DFT results

Calculations on tetragonal BaCdO2 (P4/mmm) with DFT-r2SCAN (remark: doubtful: it includes the strain energy of another functional's geometry) yield a mixing enthalpy with respect to Fm-3m CdO and Fm-3m BaO of 210.6 meV/atom.